Calculated properties

Hg substituting for Al in MnIr3Al2 (P-3m1) (1 in 12) was studied in GGA-PBEsol (remark: doubtful), where its net spin moment of the cell equals 23.64 μB.